{"compound": "diffusion of the pair of substitutional As and a vacancy on Si sites along the (110) twin boundary in MnP-type NiSi", "method": "DFT-r2SCAN", "remark": "not checked against measurements", "segregation energy relative to the same defect in bulk NiSi (negative = favourable) [eV]": -0.76}